Simulation summary

At the rev-vdW-DF2 level, the cyclic adsorbate cyclo[CCH(O)CCHCHCH] on a Mo(111) slab shows a shortest bond from adsorbate O to surface Mo of 2.12 Å, a shortest bond from adsorbate C to surface Mo of 2.25 Å, a O-C bond length within the adsorbate of 1.44 Å and a longest C-C bond length within the adsorbate of 1.54 Å.
At the rev-vdW-DF2//r2SCAN+rVV10 level, Si2H6 adsorbed on Si0.5Ge0.5(100)-(2×1), with one Cl on each dimer atom (1.22 nm² cell) (remark: not checked against measurements; a lower, reacted state exists; one random arrangement of the alloy) shows a molecular adsorption energy (negative if bound) of -0.23 eV.
According to r2SCAN-D4//ωB97X-D3(BJ), the gas-phase reaction HfI4 + cyclo[NHSiH2NHSiH2] → Hf(cyclo[NSiH2NHSiH2])I3 + HI (second reactant: a molecular model of a silazane ring of two Si; surface modeled: silicon nitride) (remark: not checked against measurements; a structure keeps a stray imaginary mode) has an activation enthalpy at 298 K (from separated reactants, singlet path) of 38.5 kJ/mol.
According to PBEsol ΔSCF on r2SCAN+rVV10 geometries, a surface Ga atom (bonded to 3 O, and to F of the adsorbate; 1.7 Å below the adsorbate-free surface's top heavy atom; one of 2 alike) beside reacted NF3 (split into NO (with O from the slab, on O), F (on In and Zn) and 2 × F (on Ga)) on bare amorphous InGaZnO4 (coverage 0.86 per nm²) (remark: its lab check passed, but had no case like this; one small patch, and a learned potential made the glass; other products may be lower) has a core-level Ga 2p3/2 binding-energy shift (relative to the substrate's own line) of -0.10 eV.
At the RPBE//r2SCAN+rVV10 level, the reaction 1/2 Cl2(g) → Cl(surface) on rearranged form of bare C54-TiSi2(001), after adsorbing 15.3 Cl per nm² (surface unit cell of 1.57 nm²) (remark: not checked against measurements; a rebuilt layer, which a real surface needn't reach) shows a mean reaction energy (from zero up to this coverage) of -1.61 eV and a mean reaction energy (from 11.5 per nm² up to this coverage) of -1.27 eV.
According to DFT (PBEsol), the band of the Si-H stretch of SiH bonded to three Si (one mode per cell) at the reacting site after the step SiH4(g) → SiH3* + H* (at two bonded surface atoms (bare Si and bare Si)) on otherwise H-saturated Si(110) surface (1.3 nm² supercell) (remark: the product may have lower forms) has a harmonic wavenumber of 2077 cm-1.
According to transition-state theory on r2SCAN+rVV10, the reaction N-H* + hexyne → N-(hexyne·H)* (hexyne = 3-hexyne) on β-Si3N4(0001) with 6.0 OH and 6.0 NH per nm² (1.50 nm² cell, gas at 10 Pa) (remark: this method missed its lab check on sticking probabilities; a higher saddle may lie on the way; an unconfirmed saddle; the slab has a lower form; with estimated vibrations) has a log10 of the net rate per site in s⁻¹, ignoring competing reactions (150 °C) of -37.2, a log10 of the net rate per site in s⁻¹, ignoring competing reactions (250 °C) of -30.1, a log10 of the net rate per site in s⁻¹, ignoring competing reactions (350 °C) of -25.3 and a log10 of the net rate per site in s⁻¹, ignoring competing reactions (450 °C) of -21.8.
According to DFT (r2SCAN), AlTa2C MAX phase (geometry optimized at the r²SCAN level) has a mean Fermi velocity of 7.08 ×10⁵ m/s.
According to HSE06 (relaxed in HSE06), O interstitial in amorphous In-Ga-Zn-O (In:Ga:Zn = 1:4:1) (at a site where it rests at charge 0 as a peroxide ion, with O bonded to Ga at 1.91 Å, Zn at 1.94 Å, and O bonded to Ga at 1.86 Å, In at 2.26 Å) (remark: a learned potential made the glass; not checked against measurements, and a related check on crystals missed; one site in one model) has a transition level below conduction band (-1/-2) of 1.77 eV and a transition level above valence band (-1/-2) of 1.25 eV.
According to DFT (r2SCAN), an O atom (bonded to 2 In, 1 Ga and 1 Zn; 3.81 Å from the defect) at an O vacancy (charge 0; the missing O was bonded to 3 In and 1 Zn; nearest metals Zn at 1.8 Å, In at 2.1 Å, In at 2.6 Å, In at 2.7 Å and Ga at 3.1 Å) in a-InGaZnO (In:Ga:Zn = 4:2:3) (remark: such values missed their lab check; a learned potential made the glass) has a quadrupole coupling C_Q of ¹⁷O of 1.51 MHz and a field-gradient asymmetry η of 0.49.
At the harmonic transition-state theory on RPBE//rev-vdW-DF2 level, the reaction SiCl* + H* → HCl* + Si* on Si-terminated tetragonal MoSi2(112) precovered with 14.5 O per nm² (1.24 nm² surface supercell) (remark: the surface itself rearranges; the layer rearranges into a higher form than its reference, and a lower one may exist; the layer has a lower arrangement that the search missed; the barrier may be too high, as the path starts above the reactants' lowest state; may include a further rebuilding of the surface) shows a log10 of the forward rate constant in s⁻¹ (200 °C, per site at unit coverages) of -24.1, a log10 of the forward rate constant in s⁻¹ (300 °C, per site at unit coverages) of -17.6, a log10 of the forward rate constant in s⁻¹ (400 °C, per site at unit coverages) of -13.0 and a log10 of the backward rate constant in s⁻¹ (300 °C, per site at unit coverages) of 1.4.
At the r2SCAN with HSE06 band edges level, interstitial C in cubic BAs (F-43m) (in the growth that favours it most, with chemical potentials relative to the elements of 0 eV for C) (remark: a lower state may be missing; not checked against measurements) shows a formation energy with Fermi level at valence band top (charge +2) of 5.58 eV, a formation energy with Fermi level at valence band top (charge +1) of 4.82 eV, a formation energy with Fermi level at valence band top (charge 0) of 5.59 eV, a formation energy with Fermi level at valence band top (charge -1) of 6.67 eV, a formation energy with Fermi level at valence band top (charge -2) of 8.88 eV and a formation energy with Fermi level in mid gap of 5.59 eV.